First-principles data

HSE06 on r2SCAN geometries gives an O atom (neighbours Ga at 1.87 Å (which has 3 O), Ga at 1.88 Å (5 O), Ga at 1.94 Å (5 O); 3.18 Å from the defect) at an O vacancy (charge +1; the missing O was bonded to 1 In and 3 Ga; nearest metals Ga at 1.9 Å, Ga at 2.2 Å, Ga at 2.3 Å, In at 2.5 Å and Ga at 3.4 Å) in a-InGaO (In:Ga = 1:5) (remark: a learned potential made the glass; this form is never the stable one in HSE06) a net s spin on the atom (in its PAW sphere) of 0.009 electrons and a net p spin on the atom (in its PAW sphere) of 0.037 electrons.

r²SCAN predicts that an O atom (neighbours Ga at 1.82 Å (which has 3 O), Ga at 1.87 Å (4 O), Zn at 1.93 Å (4 O); 2.93 Å from the defect) at an O vacancy (charge +1; the missing O was bonded to 2 In and 1 Ga; nearest metals In at 2.4 Å, In at 2.5 Å, Ga at 3.1 Å, Ga at 3.1 Å and In at 3.5 Å) in low-density amorphous structure of InGaZnO$_{4}$ at 5.24 grams per cubic centimetre (remark: a learned potential made the glass; this form is never the stable one in HSE06) has a net s spin on the atom (in its PAW sphere) of 0.005 electrons and a net p spin on the atom (in its PAW sphere) of 0.054 electrons.